Calculated properties

nitrogen incorporated in place of oxygen in a low-density amorphous InGaZnO₄ network (mass density 5.24 g/cm³) (where the host O had one 1.87 Å bond to Ga and two bonds to In of 2.11 and 2.15 Å) was studied in HSE06 (relaxed in HSE06) (remark: a learned potential made the glass; not checked against measurements, and a related check on crystals missed; one site in one model), where its effective U of the defect equals -0.38 eV. Within r2SCAN+rVV10, one CO2 molecule in porous methylated silica glass (SiCOH) containing two CH3 groups per three Si (modeled by Si₂₇C₁₈O₄₅H₅₄) (transition-state structure in one cell's limiting constriction, whose centre lies 2.39 Å from the nearest atom of the undistorted network, shortest contact 2.54 Å from guest O to host H) (remark: the glass is a bond-switching model; the gas only turns or shifts at the saddle; a lower path may be missing; the top is approximate, as no saddle converged) is found to have a 7th highest guest harmonic frequency in the frozen-host approximation of 40 cm^-1. Within r2SCAN + one-dimensional multiphonon theory with HSE06 coupling, O substituting for P (O_{P}) in zinc-blende gallium phosphide (total spin moment of 1 μB in the 0 charge state and 0 μB in the -1 charge state) (remark: one vibration describes it poorly; from an extrapolated curve; other routes probably dominate; such values missed their lab check badly, and real capture can be far faster) is found to have a σp(T = 300 K) for direct multiphonon capture of a hole at a defect of charge -1 of 7.9e-15 cm². Within DD-RSH-CAM, Ga substituting for C (Ga_{C}) in 4H-silicon carbide (space group P6₃mc) (lattice site of multiplicity 2 and Wyckoff letter b, bonded to 4 Si, bond lengths averaging 1.88 Å) is found to have a d_min(Ga–Si), q = 0 of 2.16 Å, a Ga displacement from the ideal lattice site, charge state 0 of 0.05 Å, a d_min(Ga–Si), q = -1 of 2.15 Å and a Ga displacement from the ideal lattice site, charge state -1 of 0.00 Å.